- gas-phase reaction HfCl3(OiPr) → HfCl2(OiPr) + Cl: a collision-limit estimate on ωB97M-V//PBE0-D3(BJ) (remark: not checked against measurements) upper bound on log10(k∞/s⁻¹) at 200 °C -39.7, upper bound on log10(k∞/s⁻¹) at 300 °C -29.9, upper bound on log10(k∞/s⁻¹) at 400 °C -22.9
- one aluminum atom on an unsupported 1T-HfS₂ monolayer with two sulfur vacancies, one on each side, at the closest possible distance, relaxed adsorbed position, 46 atoms per periodic cell of the sheet: r²SCAN+rVV10 (remark: the spin state depends on the k-mesh) energy of the highest occupied state referenced to the atom-side vacuum level -4.98 eV, E_LUMO vs. vacuum level on the side with the atom -4.83 eV
- amorphous InGaZnO4 (cooled at 3 K/ps), In atom (bonded to 6 O at 2.17 to 2.45 Å), defect-free, quenched sample 8: HSE06 on r²SCAN geometries (remark: such values missed their lab check, which had only other elements; a learned potential made the glass) indium-115 quadrupolar coupling C_Q -136 MHz
- clean Mo(110), butylamine adsorbed, lateral cell area: 1.12 nm²: transition-state theory on rev-vdW-DF2//r²SCAN+rVV10 (remark: this method missed its lab check on desorption) Arrhenius E_des for intact molecular desorption at 250 °C 1.43 eV, 150 °C rate constant for desorption as the intact molecule, as log10(k/s⁻¹) 0.8, 250 °C rate constant for desorption as the intact molecule, as log10(k/s⁻¹) 4.1, 350 °C rate constant for desorption as the intact molecule, as log10(k/s⁻¹) 6.3, 450 °C rate constant for desorption as the intact molecule, as log10(k/s⁻¹) 7.9
- SiF2 adsorbed on Si-terminated NbSi2(10-12): r²SCAN+rVV10//rev-vdW-DF2 (remark: the same calculation in rev-vdW-DF2 missed its lab check on binding energies) Gibbs adsorption energy within the harmonic approximation at 200 °C and 10 Pa -0.89 eV, Gibbs adsorption energy within the harmonic approximation at 300 °C and 10 Pa -0.65 eV, Gibbs adsorption energy within the harmonic approximation at 400 °C and 10 Pa -0.41 eV
- splitting of chemisorbed SiCl₂OH into adsorbed SiClOH and a chlorine adatom on Si-terminated Mo₃Si(110): optB88-vdW//rev-vdW-DF2 (remark: the same calculation in rev-vdW-DF2 missed its lab check) E_a from the adsorbed reactant 0.33 eV
- single Ni atom on freestanding GaSe monolayer with one Se vacancy in the top Se layer: r²SCAN+rVV10 (remark: not checked against measurements) penetration barrier through the sheet from the most stable site 2.55 eV
- hexagonal germania, Ru incorporated on the Ge sublattice: r²SCAN with HSE06 band edges ZPL position for hole capture by a center of charge 0 2.97 eV, Franck–Condon shift for hole capture at charge 0 0.91 eV, ⟨ħω⟩ (h⁺ capture, initial q = 0) 76 meV, Huang–Rhys factor (lower bound) for hole capture in the 0 charge state 12.1, classical hole capture barrier (q = 0) 1.16 eV, FWHM at 300 K of the luminescence from hole capture by a centre of charge 0 0.65 eV
- gas-phase dissociation Si(tBu)F3⁻ → Si(tBu)F2⁻ + F: ωB97M-V//ωB97X-D3(BJ) (remark: not checked against measurements; the ion is at best metastable; a dipole-bound anion wouldn't show in this basis) dissociation energy D_0 4.32 eV
- non-crystalline Ga-Zn oxide of metal composition Ga:Zn = 1:1, Zn atom (neighbours O at 1.97, 1.98 and 2.06 Å; H at 1.65 Å; nearest metal Ga at 2.93 Å; 1.65 Å from the defect) at interstitial H (charge -1; as H on metal; nearest metals Zn at 1.7 Å, Zn at 1.9 Å, Ga at 2.4 Å, Ga at 3.2 Å and Zn at 3.3 Å): HSE06 on r²SCAN geometries (remark: such values missed their lab check; a learned potential made the glass; usually not the lowest form at this charge) zinc-67 quadrupolar coupling C_Q 26.2 MHz, η_Q 0.30
- dissociation of Ge₂H₄ into GeH₂GeH and H in the gas phase, parent molecule: digermene: r²SCAN-D4//ωB97X-D3(BJ) (remark: not checked against measurements) bond dissociation energy at 0 K 2.80 eV
- gaseous SnH(NH2)3, name: triamidohydridotin: ωB97M-V//ωB97X-D3(BJ) cation relaxation energy (E_relaxed − E_neutral geometry) -0.68 eV
- gaseous RuBr2(CO)4, name: dibromotetracarbonylruthenium: binary-encounter-Bethe (BEB) theory on Hartree-Fock orbitals with an ωB97M-V threshold (remark: not checked against measurements; Hartree-Fock's electronic state may differ from DFT's) electron-impact total ionization cross section (TICS) at 70 eV 21.7 Å², electron-impact total ionization cross section (TICS) at 100 eV 21.5 Å², electron-impact total ionization cross section (TICS) at 200 eV 17.6 Å², electron-impact total ionization cross section (TICS) at 500 eV 10.6 Å², electron-impact total ionization cross section (TICS) at 1000 eV 6.53 Å²
- 4H-SiC (P63mc), As on Si's site next to a vacancy of Si, 4H polytype, charge -2, spin 1/2, on the quasi-cubic site of Si and the quasi-cubic site of Si, about C1 symmetry, nucleus: C with 4 Si at 1.87 to 1.91 Å, 2.92 Å from the atom with the most spin: HSE06 smallest-magnitude principal component of the carbon-13 HFC tensor 13.9 MHz, principal ¹³C hyperfine coupling constant of intermediate magnitude 14.1 MHz, largest-magnitude principal value of the ¹³C hyperfine tensor 24.4 MHz, part of the ¹³C hyperfine constant a_iso due to core-electron spin polarization -3.25 MHz
- Si(100)-(2×1):H with one H bonded to each Si of every dimer, band of the antisymmetric C-H stretch of CH2 bonded to two C (mixed with the antisymmetric C-H stretch of CH2 bonded to C and Si; one mode per cell) at the reacting site after the step Si-H* + Si(nPr)(OMe)3 → Si-Si(nPr)(OMe)2* + MeOH, lateral cell size 1.2 nm²: GGA-PBEsol (remark: not checked against measurements; the product may have lower forms; rough, from few k-points) integrated IR absorption intensity per cell, summed over both in-plane polarisations 8.9 km/mol
- gaseous AsF3, name: arsenic trifluoride: CCSD(T)//ωB97X-D3(BJ) (remark: not checked against measurements) adiabatic ionization energy 12.28 eV, adiabatic electron affinity EA_ad 0.51 eV, anion vertical electron detachment energy (VEDE) 2.89 eV
- Al2 cluster on Ta(110), lowest-energy structure found, unreacted with the surface: r²SCAN+rVV10 (remark: this method missed its lab check) island binding energy per atom with respect to well-separated adatoms (> 0 if bound) 0.17 eV, energy required to detach a single atom from the cluster onto the bare surface as an isolated adatom 0.33 eV, E/atom above the bulk metal -0.40 eV, E_b/n relative to isolated gas-phase atoms (positive = bound) 4.14 eV
- Σ9 (771)/(-5-57)[1-10] asymmetric tilt grain boundary in diamond-cubic Ge: r²SCAN (remark: a lower structure may exist) closest Ge-Ge contact distance 2.40 Å
- HfO₂ in the amorphous state, reaction Hf-O + HF → Hf-F + H-O of one molecule with one Hf-O bond, at one 1.92 Å bond picked for a low transition state and for a low product, with the attacked Hf bonded to 7 O, and the leaving O to 2 Hf at an angle of 113° to the bond, before the molecule comes: r²SCAN+rVV10 (remark: a learned potential made the glass) atoms-in-molecules (AIM) charge on the Hf undergoing attack 2.59 e, net Bader charge on the departing O -1.23 e
- TiO₂ in the amorphous state, reaction Ti-O + H2O → Ti-OH + H-O of one molecule with one Ti-O bond, single 1.92 Å bond picked for low TS energy, attacked Ti 5-fold coordinated by O, leaving O 3-fold coordinated by Ti with its other bonds at 105° and 114° to this one: r²SCAN+rVV10 (remark: this method missed its lab check on reaction energies; a learned potential made the glass; other bonds change too; the search is unsure in glasses with a metal; the attacked bond doesn't fully break) reaction energy ΔE referenced to the isolated molecule and the bare glass, negative if favorable -0.62 eV
- NH₂/NH-terminated amorphous Si₃N₄ (4.3 NH₂/nm², 4.3 NH/nm²), reaction N-H* + HfCp(NMe2)3 → N-Hf(C5H5)(NMe2)2* + HNMe2 (HfCp(NMe2)3 = (cyclopentadienyl)tris(dimethylamido)hafnium) at a full inhibitor layer of 2,2,6,6-tetramethyl-3,5-heptanedione (enol) (bound by Hthd + NH2* → C11H19O2* + NH3; 1.7 per nm²), less one molecule per cell,, 1.16 nm² surface unit cell, gas-phase pressure of 10 Pa: transition-state theory on HSE06-D3(BJ)//r²SCAN+rVV10 (remark: not checked against measurements; its edge-sharing tetrahedra may be unusually reactive; one patch of a glass that a learned potential made; the reference layer relaxed to a lower form; the slab has a lower form; with estimated vibrations) Arrhenius activation energy for reaction from the adsorbed state (250 °C) 0.92 eV, log10 of the first-order rate constant for reaction of the adsorbed species, in s⁻¹, at 250 °C 1.5, log10 k_r (reverse reaction, k_r in s⁻¹) at 250 °C 10.1, log10 of the reaction probability per impingement at T = 250 °C -9.2
- aqueous conversion of [Ba(C2O4)(H2O)8] (tricapped trigonal prismatic, singlet, ligand bound by 1 carboxyl O) to [Ba(C2O4)(H2O)5] (capped trigonal prismatic, singlet, ligand bound by 2 carboxyl O), balanced by liquid water; ligand, in any protonation state: oxalate: r²SCAN-D4/SMD//B3LYP-D4 with no outer waters (remark: not checked against measurements) change in standard Gibbs free energy at 25 °C -5.8 kJ mol⁻¹
- gaseous bis(1-dimethylamino-2-methyl-2-propoxo)tin (Sn(dmamp)2), C atom (bonded to 3 H and N; one of 4 alike), molecule in vacuo: HSE06 ΔSCF on r²SCAN+rVV10 geometries C 1s ionization potential (IP, relative to vacuum, aligned to one experimental line) 290.95 eV, ΔBE(C 1s) vs. gas-phase CH₄ (reference C bonded to 4 H) 0.11 eV
- conversion of aqueous [Mn(H₂O)₆]²⁺ to [Mn(C₂H₄NO₂)(H₂O)₄]⁺ with uptake of one C₂H₄NO₂⁻ and loss of 2 H₂O, ligand, in any protonation state: glycinate: ωB97M-V/SMD//B3LYP-D4 with 12 explicit outer waters (remark: this method missed its lab check; the method's mean absolute error on like measurements is 1.8 log units) log₁₀ K_bind (25 °C) 5.1, standard Gibbs energy of reaction (Δ_rG°) at 25 °C -28.9 kJ mol⁻¹
- the reaction CH2CH* → CH2C* + H* on Si-terminated IrSi(011) (axes b < a < c): harmonic transition-state theory on optB88-vdW//rev-vdW-DF2 (remark: the same calculation in rev-vdW-DF2 missed its lab check on barriers) 200 °C forward rate constant, log10(k/s⁻¹) 0.1, 300 °C forward rate constant, log10(k/s⁻¹) 2.5, 400 °C forward rate constant, log10(k/s⁻¹) 4.1, log10 of the reverse rate coefficient in s⁻¹ per surface site at 300 °C, for unit coverages of the reacting species 4.9
- the gas-phase protolysis Ga(CH3)3 + HCl → Ga(CH3)2Cl + CH4: ωB97X-D3(BJ) length of the newly formed Ga–Cl bond in the first product 2.17 Å, Mayer's bond order for the new gallium-chlorine bond in the first-listed product 1.04, Ga Hirshfeld charge (first product) 0.53 e, H-C distance (new bond, second product) 1.10 Å, Mayer bond order of the second product's new hydrogen–carbon bond 1.00
- gaseous PHCl2, name: dichlorophosphine: binary-encounter-Bethe (BEB) theory on Hartree-Fock orbitals with an ωB97M-V threshold (remark: not checked against measurements) electron-impact total ionization cross section (TICS) at 100 eV 9.29 Å², electron-impact total ionization cross section (TICS) at 200 eV 7.10 Å², electron-impact total ionization cross section (TICS) at 500 eV 4.03 Å², electron-impact total ionization cross section (TICS) at 1000 eV 2.41 Å²
- gaseous AlHEt2, name: diethylhydridoaluminium: binary-encounter-Bethe (BEB) theory on Hartree-Fock orbitals with an ωB97M-V threshold (remark: not checked against measurements) σ_max (total electron-impact ionization) 14.9 Å², electron ionization (EI) cross-section peak energy 69 eV
- alpha-quartz silica (P3₂21, #154), Os incorporated on the Si sublattice, lowest-energy configuration for each charge state: HSE06 (remark: the supercell may bias an open shell's anisotropy; not checked against measurements) slope of defect formation energy vs. (001) biaxial tensile strain, charge state +1, Fermi level at VBM 16 meV/%, minimum ∂E_form/∂ε over orientations, uniaxial tension along [100] with lateral relaxation, charge state +1, Fermi level at E_v -12 meV/%, max. dE_f/dε over orientations (uniaxial stress ∥ [100], tensile ε > 0, q = +1, E_F = E_VBM) 19 meV/%
- the reaction Ti(CH3)(Cp)* → Ti(CH3)* + (Cp)* on Al-terminated Al3Ti(110): RPBE//rev-vdW-DF2 (remark: this method puts whole depositions too far uphill) reaction energy relative to isolated adsorbed species, without coadsorbate interactions 1.19 eV
- gas-phase dissociative ionization e⁻ + Mo(NtBu)2Cl → Mo(NtBu)Cl + NtBu⁺ (rearranged) + 2 e⁻: ωB97M-V//ωB97X-D3(BJ) (remark: not checked against measurements) thermochemical reaction threshold ΔE(0 K) 10.31 eV
- nickel disilicide (Fm3̄m, #225), free-standing 0.86 nm diameter [100] nanowire, 24 atoms/cell, cell formula Ni₈Si₁₆, 300 K, I ∥ wire axis: r²SCAN (remark: not checked against measurements; magnetic here, unlike the bulk, perhaps spuriously; another spin state competes) ballistic conductance G with a rigid -0.2 eV shift of the Fermi level 4.33 G₀, ballistic conductance G with a rigid -0.1 eV shift of the Fermi level 5.28 G₀, ballistic conductance G with a rigid +0.1 eV shift of the Fermi level 5.66 G₀, ballistic conductance G with a rigid +0.2 eV shift of the Fermi level 5.80 G₀